Computed values

[PBEsol at r2SCAN's lattice] 4H-SiC, antisite Si on the C sublattice neighboring vanadium substituting for Si, 4H polytype, charge state -1, C_3v symmetry: mean Si–Si distance (defect Si to 3 neighbours) = 2.191 angstrom